Calculated properties

At the Boltzmann equation in r2SCAN+U level, Nd2CoPtO6 (P21/c) shows a share of the lattice thermal conductivity that is tunnelling between modes at 300 K by the Boltzmann equation in r2SCAN+U of 6.21 % and a mean width of the phonons, as a share of their frequency, at 300 K by the Boltzmann equation in r2SCAN+U of 2.14 %.

At the Boltzmann equation in r2SCAN+U level, K2NiO2 (I4/mmm) shows a share of the lattice thermal conductivity that is tunnelling between modes at 300 K by the Boltzmann equation in r2SCAN+U of 5.00 % and a mean width of the phonons, as a share of their frequency, at 300 K by the Boltzmann equation in r2SCAN+U of 3.90 %.

At the Boltzmann equation in r2SCAN+U level, MnFeSiO4 (Pnma) shows a share of the lattice thermal conductivity that is tunnelling between modes at 300 K by the Boltzmann equation in r2SCAN+U of 14.00 % and a mean width of the phonons, as a share of their frequency, at 300 K by the Boltzmann equation in r2SCAN+U of 3.20 %.

According to Boltzmann equation in r2SCAN+U, NaCuO (I4/mmm) has a share of the lattice thermal conductivity that is tunnelling between modes at 300 K by the Boltzmann equation in r2SCAN+U of 4.52 %, a ratio of the lattice thermal conductivity in r2SCAN+U at 300 K in the best direction to that in the worst of 1.02, a lattice thermal conductivity in r2SCAN+U at 300 K in the worst direction of 5.31 W/(m K), a mean width of the phonons, as a share of their frequency, in r2SCAN+U at 300 K of 1.7 % and a mean lattice thermal conductivity at 300 K by the Boltzmann equation in r2SCAN+U of 5.34 W/(m K).

According to Boltzmann equation in r2SCAN+U+rVV10, O1-NiO2 (P-3m1) has a share of the lattice thermal conductivity that is tunnelling between modes at 300 K by the Boltzmann equation in r2SCAN+U of 0.06 %, a lattice thermal conductivity in its worst direction at 300 K by the Boltzmann equation in r2SCAN+U of 5.38 W/(m K), a ratio of the best direction's lattice thermal conductivity to the worst's at 300 K by the Boltzmann equation in r2SCAN+U of 77.41, a mean width of the phonons, as a share of their frequency, at 300 K by the Boltzmann equation in r2SCAN+U of 0.17 % and a mean lattice thermal conductivity in r2SCAN+U with dispersion forces at 300 K of 279.42 W/(m K).

At the Boltzmann equation in r2SCAN+U level, orthorhombic RaCr2O6 (Cmcm, no. 63) shows a share of the lattice thermal conductivity that is tunnelling between modes at 300 K by the Boltzmann equation in r2SCAN+U of 8.37 % and a mean width of the phonons, as a share of their frequency, at 300 K by the Boltzmann equation in r2SCAN+U of 2.47 %.

According to Boltzmann equation in r2SCAN+U, monoclinic ScV2O6 (Cm, no. 8) has a share of the lattice thermal conductivity that is tunnelling between modes at 300 K by the Boltzmann equation in r2SCAN+U of 16.00 % and a mean width of the phonons, as a share of their frequency, at 300 K by the Boltzmann equation in r2SCAN+U of 4.20 %.

At the Boltzmann equation in r2SCAN+U level, CuHgMn2O6 (C2/m) shows a share of the lattice thermal conductivity that is tunnelling between modes at 300 K by the Boltzmann equation in r2SCAN+U of 0.74 % and a mean width of the phonons, as a share of their frequency, at 300 K by the Boltzmann equation in r2SCAN+U of 0.97 %.

At the Boltzmann equation in r2SCAN+U level, Al2V2O7 (C2/c) shows a share of the lattice thermal conductivity that is tunnelling between modes at 300 K by the Boltzmann equation in r2SCAN+U of 18.52 % and a mean width of the phonons, as a share of their frequency, in r2SCAN+U at 300 K of 2.6 %.

According to Boltzmann equation in r2SCAN+U, monoclinic Cu2NiSiO5 (C2/m, no. 12) has a share of the lattice thermal conductivity that is tunnelling between modes at 300 K by the Boltzmann equation in r2SCAN+U of 5.41 % and a mean width of the phonons, as a share of their frequency, at 300 K by the Boltzmann equation in r2SCAN+U of 2.27 %.

According to Boltzmann equation in r2SCAN+U, orthorhombic Cu3VO6 (Cmc2_1, no. 36) has a share of the lattice thermal conductivity that is tunnelling between modes at 300 K by the Boltzmann equation in r2SCAN+U of 33.42 % and a mean width of the phonons, as a share of their frequency, in r2SCAN+U at 300 K of 7.0 %.

According to Boltzmann equation in r2SCAN+U, BiNiO4 (I41md) has a share of the lattice thermal conductivity that is tunnelling between modes at 300 K by the Boltzmann equation in r2SCAN+U of 3.53 % and a mean width of the phonons, as a share of their frequency, in r2SCAN+U at 300 K of 1.6 %.

At the Boltzmann equation in r2SCAN+U level, monoclinic Ca2W3O8 (Cm, no. 8) shows a share of the lattice thermal conductivity that is tunnelling between modes at 300 K by the Boltzmann equation in r2SCAN+U of 1.89 %, a ratio of the best direction's lattice thermal conductivity to the worst's at 300 K by the Boltzmann equation in r2SCAN+U of 1.86, a lattice thermal conductivity in its worst direction at 300 K by the Boltzmann equation in r2SCAN+U of 7.25 W/(m K), a mean width of the phonons, as a share of their frequency, at 300 K by the Boltzmann equation in r2SCAN+U of 1.11 % and a mean lattice thermal conductivity at 300 K by the Boltzmann equation in r2SCAN+U of 10.63 W/(m K).

According to Boltzmann equation in r2SCAN+U, orthorhombic Ba4Mn3O10 (Cmce, no. 64) has a share of the lattice thermal conductivity that is tunnelling between modes at 300 K by the Boltzmann equation in r2SCAN+U of 13.00 % and a mean width of the phonons, as a share of their frequency, in r2SCAN+U at 300 K of 1.9 %.

At the Boltzmann equation in r2SCAN+U level, monoclinic Pr2CuFeO6 (P2_1/c, no. 14) shows a share of the lattice thermal conductivity that is tunnelling between modes at 300 K by the Boltzmann equation in r2SCAN+U of 9.86 % and a mean width of the phonons, as a share of their frequency, at 300 K by the Boltzmann equation in r2SCAN+U of 2.48 %.

At the Boltzmann equation in r2SCAN+U level, monoclinic LiV(HAsO4)(AsO4) (Pc, no. 7) shows a share of the lattice thermal conductivity that is tunnelling between modes at 300 K by the Boltzmann equation in r2SCAN+U of 25.00 % and a mean width of the phonons, as a share of their frequency, at 300 K by the Boltzmann equation in r2SCAN+U of 3.80 %.